Computed values

formula & theory & remark & diffusion barrier along [1-10] [eV] & diffusion barrier along [11-1] [eV] & lowest activation energy for migration along the boundary minus that in the bulk [eV] & migration barrier in the easiest direction minus the bulk's, plus the segregation energy [eV] \\
\hline
diffusion of the pair of substitutional Ti and a vacancy on Al sites along the Σ3 (112)[1-10] symmetric tilt grain boundary in CsCl-type RhAl & r2SCAN meta-GGA & not checked against measurements & 2.27 & 2.87 & -0.63 & -0.68 \\